compound; system; functional; remark; shortest bond length N-Ti [Å]; longest bond length N-Ti [Å]; bond length N-W (to the adsorbate) [Å]
bare TiN(100); "surface N atom (bonded to 5 Ti, and to W of the adsorbate; level with the adsorbate-free surface's top heavy atom) beside the adsorbed product of the step W(NtBu)2(NMe2)2 → W(NtBu)2(NMe2)* + NMe2*, coverage 0.86 per nm²"; r2SCAN+rVV10; the product may have lower forms; 2.03; 2.21; 2.07